## orthorhombic Pb4SSe3 (space group Pmm2), S_i^{×}, 32-atom cell
HSE06 hybrid DFT results
computed largest eigenvalue gap in the neighborhood of the Fermi level: 0.607 eV
computed HOMO-LUMO gap: 0.607 eV

## Mg2CuTeO6 (space group P1)
DSH results
computed largest eigenvalue gap in the neighborhood of the Fermi level: 4.972 eV
computed HOMO-LUMO gap: 4.972 eV
maximum local spin moment: 0.889 μB

## Cs2GeSe3 (space group C2/m)
DD-r²SCANH results
computed largest eigenvalue gap in the neighborhood of the Fermi level: 3.744 eV
computed HOMO-LUMO gap: 3.744 eV

## orthorhombic BaCa2MgSe4 (space group Cmcm), As_Se (next to 4 Ca), 1 in 16
HSE06 hybrid DFT results
computed largest eigenvalue gap in the neighborhood of the Fermi level: 1.341 eV
computed HOMO-LUMO gap: 1.341 eV
total magnetization of the cell: 1 μB
maximum local spin moment: 0.547 μB

## YCd2SbO6 (space group R3), neutral Y vacancy, 40-atom cell
DD-r²SCANH results
computed largest eigenvalue gap in the neighborhood of the Fermi level: 2.220 eV
computed HOMO-LUMO gap: 1.263 eV
total magnetization of the cell: 3 μB
maximum local spin moment: 0.542 μB

## orthorhombic Mg2HgS3 (space group Fdd2)
HSE06 hybrid DFT results
computed largest eigenvalue gap in the neighborhood of the Fermi level: 2.777 eV
computed HOMO-LUMO gap: 2.777 eV

## brownmillerite Ca2Al2O5, Ga_Al (6-fold site), 1 in 8
DFT-LDA results
computed largest eigenvalue gap in the neighborhood of the Fermi level: 3.512 eV
computed HOMO-LUMO gap: 3.512 eV

## RbK2TeH (space group P4/mmm), As substituting for Te, 1 in 8
HSE06 hybrid DFT results
computed largest eigenvalue gap in the neighborhood of the Fermi level: 1.488 eV
computed HOMO-LUMO gap: 1.196 eV
total magnetization of the cell: 1 μB
maximum local spin moment: 0.329 μB

## Cd2STe (space group R3m), neutral S vacancy (site 3 of 4), 48-atom cell
r²SCAN+D3(BJ) results
computed largest eigenvalue gap in the neighborhood of the Fermi level: 0.371 eV
computed HOMO-LUMO gap: 0.371 eV

## orthorhombic Rb2SnAs2 (space group Ibam), Ge_As, 1 in 12
HSE06 hybrid DFT results
computed largest eigenvalue gap in the neighborhood of the Fermi level: 1.109 eV
computed HOMO-LUMO gap: 1.109 eV
total magnetization of the cell: 1 μB
maximum local spin moment: 0.361 μB

## CdHgZn4S6 (space group P3m1), neutral H interstitial, 36-atom cell
HSE06 hybrid DFT results
computed largest eigenvalue gap in the neighborhood of the Fermi level: 1.312 eV
computed HOMO-LUMO gap: 0.000 eV

## tetragonal In5AlP4As2 (space group P-4m2)
DFT (PBEsol) results
computed largest eigenvalue gap in the neighborhood of the Fermi level: 0.463 eV
computed HOMO-LUMO gap: 0.463 eV

## tetragonal InGa2AlP4 (space group I-4), v_Al^{×}, 40-atom cell
r²SCAN+D3(BJ) results
computed largest eigenvalue gap in the neighborhood of the Fermi level: 1.437 eV
computed HOMO-LUMO gap: 0.028 eV

## rocksalt MgSe, Pt_Mg, 1 in 16
HSE06 hybrid DFT results
computed largest eigenvalue gap in the neighborhood of the Fermi level: 1.667 eV
computed HOMO-LUMO gap: 1.667 eV
measured: undoped MgSe (zinc blende, F-43m): band gap = 4.05 eV (300 K)

## RaSr3S4 (space group Cmmm), neutral Sr interstitial, 32-atom cell
mTASK results
computed largest eigenvalue gap in the neighborhood of the Fermi level: 4.063 eV
computed HOMO-LUMO gap: 0.000 eV

## BiAsSe3, 2D sheet
HSE06 hybrid DFT results
computed largest eigenvalue gap in the neighborhood of the Fermi level: 1.274 eV
computed HOMO-LUMO gap: 1.274 eV